Computed values

Formula & Symmetry & Case & Functional & Formation energy [eV per atom] & measured \\
\hline
Lu2O2(SO4) & I-42m, No. 121 & - & r²SCAN+rVV10 & -2.90 & - \\
Ga4P3SCl & Pca21, No. 29 & - & r²SCAN+D4 & -0.70 & - \\
PaSe & R-3m, No. 166 & spin-paired calculation & r2SCAN & -1.31 & - \\
CuHS & P-3m1 & - & r²SCAN+D4 & -0.13 & - \\
SrCd4O5 & I4/m, No. 87 & - & r2SCAN & -1.60 & - \\
B2O3 & P3121, No. 152 & - & r2SCAN & -2.47 & B2O3 (phase not stated): formation enthalpy = -1272.8 kJ/mol (298 K, crystalline) \\
KCN2H & Cm, No. 8 & - & r2SCAN & -0.36 & - \\
AgFeSe2 & P-4m2 & - & r²SCAN+rVV10 & -0.26 & - \\
Ag3CuI3Br & R3m, No. 160 & - & r²SCAN+rVV10 & -0.25 & - \\
(NO2)H3F4 & R3, No. 146 & - & rev-vdW-DF2 & -1.15 & - \\
LaCuZn4 & P-6m2, No. 187 & - & r2SCAN & -0.34 & - \\
TcAsS & P-1, No. 2 & - & r2SCAN & -0.34 & - \\